DFT results

orthorhombic Cr₂O₅ [Pmmn] by r2SCAN+U+rVV10 => ω_max 1118 cm-1, zone-center wavenumber ν_LO of the highest longitudinal mode 1117 cm-1, ⟨ω_ph⟩ 441 cm-1, Debye temp. (from avg. phonon frequency) 846 K, largest gap in the phonon spectrum 161 cm-1, zero-point vibrational energy (ZPVE) 82.0 meV atom⁻¹
tetragonal NaCuO [I4/mmm] by r2SCAN => ω_max 657 cm-1, zone-center wavenumber ν_LO of the highest longitudinal mode 645 cm-1, ⟨ω_ph⟩ 270 cm-1, Debye temp. (from avg. phonon frequency) 517 K, largest gap in the phonon spectrum 148 cm-1, zero-point vibrational energy (ZPVE) 50.1 meV atom⁻¹
monoclinic Tl₂PbHfS₄ [C2/c] by r2SCAN+rVV10 => ω_max 326 cm-1, ⟨ω_ph⟩ 138 cm-1, Debye temp. (from avg. phonon frequency) 265 K, largest gap in the phonon spectrum 25 cm-1, zero-point vibrational energy (ZPVE) 25.7 meV atom⁻¹, constant-volume specific heat (Cv, 298 K) 0.206 J/(g K)
monoclinic Ba₂MoO₃F₄ [Cc] by r2SCAN => ω_max 954 cm-1, zone-center wavenumber ν_LO of the highest longitudinal mode 952 cm-1, ⟨ω_ph⟩ 278 cm-1, Debye temp. (from avg. phonon frequency) 533 K, largest gap in the phonon spectrum 131 cm-1, zero-point vibrational energy (ZPVE) 51.7 meV atom⁻¹
tetragonal GdScSi [I4/mmm] by r2SCAN => ω_max 303 cm-1, ⟨ω_ph⟩ 172 cm-1, Debye temp. (from avg. phonon frequency) 329 K, largest gap in the phonon spectrum 0 cm-1, zero-point vibrational energy (ZPVE) 31.9 meV atom⁻¹, constant-volume specific heat (Cv, 298 K) 0.304 J/(g K)
Sr2ZnBiAs [P21/m] by r2SCAN+rVV10 => ω_max 277 cm-1, zone-center wavenumber ν_LO of the highest longitudinal mode 277 cm-1, ⟨ω_ph⟩ 111 cm-1, Debye temp. (from avg. phonon frequency) 213 K, largest gap in the phonon spectrum 77 cm-1, zero-point vibrational energy (ZPVE) 20.7 meV atom⁻¹
orthorhombic Cs₃AuSi₄ [Pmmn] by r2SCAN => ω_max 468 cm-1, ⟨ω_ph⟩ 155 cm-1, Debye temp. (from avg. phonon frequency) 297 K, largest gap in the phonon spectrum 93 cm-1, zero-point vibrational energy (ZPVE) 28.7 meV atom⁻¹, constant-volume specific heat (Cv, 298 K) 0.262 J/(g K)
tetragonal Sr₆(BP₄O₁₆)(PO₄) [I4̄c2] by r2SCAN => ω_max 1219 cm-1, zone-center wavenumber ν_LO of the highest longitudinal mode 1219 cm-1, ⟨ω_ph⟩ 466 cm-1, Debye temp. (from avg. phonon frequency) 894 K, largest gap in the phonon spectrum 164 cm-1, zero-point vibrational energy (ZPVE) 86.7 meV atom⁻¹
Ag6TeO6 [R-3] by r2SCAN => ω_max 638 cm-1, ⟨ω_ph⟩ 251 cm-1, Debye temp. (from avg. phonon frequency) 481 K, largest gap in the phonon spectrum 37 cm-1, zero-point vibrational energy (ZPVE) 46.7 meV atom⁻¹, constant-volume specific heat (Cv, 298 K) 0.316 J/(g K)
trigonal Ba₅Ir₂O₉ [P321] by r2SCAN => ω_max 634 cm-1, zone-center wavenumber ν_LO of the highest longitudinal mode 633 cm-1, ⟨ω_ph⟩ 268 cm-1, Debye temp. (from avg. phonon frequency) 514 K, largest gap in the phonon spectrum 22 cm-1, zero-point vibrational energy (ZPVE) 49.8 meV atom⁻¹
C2H6AlBr3Te [Pbcm] by r2SCAN+rVV10 => ω_max 3180 cm-1, ⟨ω_ph⟩ 889 cm-1, Debye temp. (from avg. phonon frequency) 1705 K, largest gap in the phonon spectrum 1584 cm-1, zero-point vibrational energy (ZPVE) 165.3 meV atom⁻¹, constant-volume specific heat (Cv, 298 K) 0.438 J/(g K)
monoclinic Sn₂PO₄ [C2] by r2SCAN+rVV10 (remark: has imaginary modes; may be too low, without LO-TO splitting) => ω_max 1028 cm-1
orthorhombic ordered Sr₀.₅Ca₀.₅SnO₃ [Pmn2₁] by r2SCAN => ω_max 741 cm-1, zone-center wavenumber ν_LO of the highest longitudinal mode 741 cm-1, ⟨ω_ph⟩ 324 cm-1, Debye temp. (from avg. phonon frequency) 622 K, largest gap in the phonon spectrum 50 cm-1, zero-point vibrational energy (ZPVE) 60.3 meV atom⁻¹
orthorhombic Cs₂CoCl₄ [Pnma] by r2SCAN+U+rVV10 => ω_max 340 cm-1, zone-center wavenumber ν_LO of the highest longitudinal mode 336 cm-1, ⟨ω_ph⟩ 123 cm-1, Debye temp. (from avg. phonon frequency) 236 K, largest gap in the phonon spectrum 127 cm-1, zero-point vibrational energy (ZPVE) 22.9 meV atom⁻¹
monoclinic EuCdB₅O₁₀ [P2₁/c] by r2SCAN => ω_max 1437 cm-1, ⟨ω_ph⟩ 602 cm-1, Debye temp. (from avg. phonon frequency) 1156 K, largest gap in the phonon spectrum 126 cm-1, zero-point vibrational energy (ZPVE) 112.0 meV atom⁻¹, constant-volume specific heat (Cv, 298 K) 0.492 J/(g K)
monoclinic Cs₂CdI₄ [P2₁/m] by r2SCAN+rVV10 => ω_max 168 cm-1, zone-center wavenumber ν_LO of the highest longitudinal mode 168 cm-1, ⟨ω_ph⟩ 63 cm-1, Debye temp. (from avg. phonon frequency) 121 K, largest gap in the phonon spectrum 35 cm-1, zero-point vibrational energy (ZPVE) 11.8 meV atom⁻¹
cubic SrZr₃O₄F₆ [Fm3̄m] by r2SCAN => ω_max 690 cm-1, ⟨ω_ph⟩ 326 cm-1, Debye temp. (from avg. phonon frequency) 624 K, largest gap in the phonon spectrum 34 cm-1, zero-point vibrational energy (ZPVE) 60.5 meV atom⁻¹, constant-volume specific heat (Cv, 298 K) 0.518 J/(g K)
triclinic Cu₃ZnF₈ [P1] by r2SCAN => ω_max 641 cm-1, zone-center wavenumber ν_LO of the highest longitudinal mode 641 cm-1, ⟨ω_ph⟩ 259 cm-1, Debye temp. (from avg. phonon frequency) 496 K, largest gap in the phonon spectrum 9 cm-1, zero-point vibrational energy (ZPVE) 48.1 meV atom⁻¹
monoclinic CuPS₄ [C2/c] by r2SCAN+rVV10 => ω_max 631 cm-1, zone-center wavenumber ν_LO of the highest longitudinal mode 631 cm-1
perovskite SrHfS₃ [Pnma] by r2SCAN => ω_max 421 cm-1, ⟨ω_ph⟩ 180 cm-1, Debye temp. (from avg. phonon frequency) 345 K, largest gap in the phonon spectrum 60 cm-1, zero-point vibrational energy (ZPVE) 33.5 meV atom⁻¹, constant-volume specific heat (Cv, 298 K) 0.319 J/(g K)
Pr2O2(CN2) [P-3m1] by r2SCAN => ω_max 2199 cm-1, zone-center wavenumber ν_LO of the highest longitudinal mode 2199 cm-1, ⟨ω_ph⟩ 433 cm-1, Debye temp. (from avg. phonon frequency) 830 K, largest gap in the phonon spectrum 715 cm-1, zero-point vibrational energy (ZPVE) 80.5 meV atom⁻¹
Ba3(BO3)P [P63/mmc] by r2SCAN => ω_max 1249 cm-1, zone-center wavenumber ν_LO of the highest longitudinal mode 1246 cm-1, ⟨ω_ph⟩ 324 cm-1, Debye temp. (from avg. phonon frequency) 622 K, largest gap in the phonon spectrum 296 cm-1, zero-point vibrational energy (ZPVE) 60.3 meV atom⁻¹
double perovskite Cs₂NaHoCl₆ by r2SCAN+rVV10 => ω_max 306 cm-1, ⟨ω_ph⟩ 124 cm-1, Debye temp. (from avg. phonon frequency) 238 K, largest gap in the phonon spectrum 50 cm-1, zero-point vibrational energy (ZPVE) 23.0 meV atom⁻¹, constant-volume specific heat (Cv, 298 K) 0.359 J/(g K)
CsSi(P2O7)F [P21] by r2SCAN => ω_max 1289 cm-1, zone-center wavenumber ν_LO of the highest longitudinal mode 1289 cm-1, ⟨ω_ph⟩ 514 cm-1, Debye temp. (from avg. phonon frequency) 985 K, largest gap in the phonon spectrum 91 cm-1, zero-point vibrational energy (ZPVE) 95.5 meV atom⁻¹
antiperovskite Y₃SnC by r2SCAN => ω_max 512 cm-1, ⟨ω_ph⟩ 194 cm-1, Debye temp. (from avg. phonon frequency) 372 K, largest gap in the phonon spectrum 133 cm-1, zero-point vibrational energy (ZPVE) 36.0 meV atom⁻¹, constant-volume specific heat (Cv, 298 K) 0.285 J/(g K)
orthorhombic CuSnIrS₄ [Imma] by r2SCAN => ω_max 389 cm-1, zone-center wavenumber ν_LO of the highest longitudinal mode 389 cm-1, ⟨ω_ph⟩ 229 cm-1, Debye temp. (from avg. phonon frequency) 439 K, largest gap in the phonon spectrum 12 cm-1, zero-point vibrational energy (ZPVE) 42.6 meV atom⁻¹
orthorhombic Sr₂MgBi₂ [Cmc2₁] by r2SCAN+rVV10 => ω_max 258 cm-1, zone-center wavenumber ν_LO of the highest longitudinal mode 248 cm-1, ⟨ω_ph⟩ 109 cm-1, Debye temp. (from avg. phonon frequency) 209 K, largest gap in the phonon spectrum 23 cm-1, zero-point vibrational energy (ZPVE) 20.3 meV atom⁻¹
monoclinic RbAuBr₄ [P2₁/c] by r2SCAN+rVV10 => ω_max 253 cm-1, zone-center wavenumber ν_LO of the highest longitudinal mode 251 cm-1, ⟨ω_ph⟩ 102 cm-1, Debye temp. (from avg. phonon frequency) 197 K, largest gap in the phonon spectrum 57 cm-1, zero-point vibrational energy (ZPVE) 19.1 meV atom⁻¹
FeIn(AsO4)2 [I-4m2] by r2SCAN+U => ω_max 960 cm-1, zone-center wavenumber ν_LO of the highest longitudinal mode 938 cm-1, ⟨ω_ph⟩ 391 cm-1, Debye temp. (from avg. phonon frequency) 750 K, largest gap in the phonon spectrum 217 cm-1, zero-point vibrational energy (ZPVE) 72.7 meV atom⁻¹
monoclinic CsBa₂Br₅ [P2₁/c] by r2SCAN+rVV10 => ω_max 159 cm-1, zone-center wavenumber ν_LO of the highest longitudinal mode 159 cm-1, ⟨ω_ph⟩ 83 cm-1, Debye temp. (from avg. phonon frequency) 158 K, largest gap in the phonon spectrum 0 cm-1, zero-point vibrational energy (ZPVE) 15.4 meV atom⁻¹
triclinic C₂H₇N₄SBr [P1̄] by r2SCAN+rVV10 => ω_max 3558 cm-1, zone-center wavenumber ν_LO of the highest longitudinal mode 3558 cm-1, ⟨ω_ph⟩ 1114 cm-1, Debye temp. (from avg. phonon frequency) 2137 K, largest gap in the phonon spectrum 1543 cm-1, zero-point vibrational energy (ZPVE) 207.2 meV atom⁻¹
orthorhombic GdY₃V₄O₁₆ [C222] by r2SCAN => ω_max 966 cm-1, zone-center wavenumber ν_LO of the highest longitudinal mode 955 cm-1, ⟨ω_ph⟩ 387 cm-1, Debye temp. (from avg. phonon frequency) 743 K, largest gap in the phonon spectrum 265 cm-1, zero-point vibrational energy (ZPVE) 72.1 meV atom⁻¹